IrPt<sub>3</sub>GeSi<sub>3</sub> [Pm, monoclinic] | SevenNet-0 (machine-learned potential) (remark: without LO-TO splitting) | highest-frequency Γ mode without LO–TO splitting 331 cm⁻¹
ScGa<sub>2</sub>AlO<sub>6</sub> [R3, rhombohedral] | DFT-r2SCAN (remark: without LO-TO splitting) | highest-frequency Γ mode without LO–TO splitting 700 cm⁻¹